DFT results

Ti5Ru4Zn (space group P4/mmm, no. 123)
functional: r2SCAN
ΔHf: -0.7 eV/atom

Mg4IrRhGe2 (space group P-6m2, no. 187)
functional: PET-OMat-S (machine-learned potential)
ΔHf: -0.5 eV/atom